DFT results

We ran r2SCAN on Tm3Y2Pt4 (P2_1/c) and found that its shear elastic modulus is 22 GPa and its Young's modulus E is 61 GPa.
We ran r2SCAN, against HSE06's band edges on C_i in triclinic BiTaO4 and found that its donor ionization energy is 1.41 eV, its acceptor CTL w.r.t. VBM is 2.77 eV and its deepest defect energy level (above the VBM or below the CBM, whichever is closer) is 1.59 eV.